With HSE, we obtain for Ga2Pu [Fd-3m] a magnetic moment of 1.9 μB/atom. Calculations on the (101) facet of Al4CoGd2Ge2 [I4/mmm] (8.0 Å film) with GGA-PBEsol yield a magnetic moment of 1.6 μB/atom. With r²SCAN, we obtain for Ag4TiSc [P4/mmm] a magnetic moment of 0.1 μB/atom. With MVS, we obtain for B1 uranium arsenide a magnetic moment of 1.4 μB/atom. With HSE, we obtain for NiUBa2O6 [Fm-3m] a magnetic moment of 0.2 μB/atom. With rVV10+SOC, we obtain for a sheet of NpO2F2 [R-3m] (1 layer) a magnetic moment of 0.2 μB/atom. With GGA-PBEsol, we obtain for the (100) facet of CuCo [P4/nmm] (7.1 Å film) a magnetic moment of 0.8 μB/atom. With PBEsol+SOC, we obtain for the (110) surface of MoMnIrSi [F-43m] (4.2 Å film) (remark: doubtful) a magnetic moment of 0.6 μB/atom. With GGA-PBEsol, we obtain for the (110) surface of CoAg3Zn4 [P4/mmm] (8.0 Å film) a magnetic moment of 0.1 μB/atom. With r²SCAN, we obtain for the (110) facet of AlFe2W [P4/mmm] (4.0 Å film) a magnetic moment of 1.1 μB/atom. With GGA-PBEsol, we obtain for the (101) surface of CuSO4 [P-42c] (3.9 Å film) a magnetic moment of 0.2 μB/atom. Calculations on MnGeTe3 [R-3] with HSE yield a magnetic moment of 0.8 μB/atom.